Calculated properties

formula & case & theory & remark & log10 of the net rate per site in s⁻¹, ignoring competing reactions (250 °C) & log10 of the net rate per site in s⁻¹, ignoring competing reactions (400 °C) & log10 of the net rate per site in s⁻¹, ignoring competing reactions (550 °C) \\
\hline
amorphous Al$_2$O$_3$ film surface with an areal OH density of 7.2/nm² & reaction O-H* + MoOCl4 → O-MoOCl3* + HCl at a full inhibitor layer of bis(dimethylamino)dimethylsilane (bound by SiMe2(NMe2)2 + H* → SiC4H12N* + C2H7N; 1.8 per nm²), less one molecule per cell,, 10 Pa gas pressure, 1.11 nm² cell & transition-state theory on optB88-vdW//r2SCAN+rVV10 & not checked against measurements; one patch of a glass that a learned potential made; other bonds change too; the slab has a lower form; with estimated vibrations & 4.2 & 4.1 & 4.0 \\